DFT (PBEsol) gives the (110) surface of MnFe [P4/mmm] (6.9 Å thin film) (remark: doubtful) a surface energy per unit area of 3.8 J m⁻².
vdW-DF-C09 gives the (11-20) surface of FeNi [P-6m2] (6.3 Å thin film) (remark: doubtful: it includes the strain energy of another functional's geometry) a surface energy per unit area of 3.1 J m⁻².
optB88-vdW gives the (110) surface of Ca3BN3 [P4/mmm] (5.1 Å thin film) (remark: doubtful: it includes the strain energy of another functional's geometry) a surface energy per unit area of 0.9 J m⁻².
DFT (PBEsol) predicts that the (001) surface of B27 titanium monosilicide (7.4 Å thin film) (remark: doubtful: it includes the strain energy of another functional's geometry) has a surface energy per unit area of 2.7 J m⁻².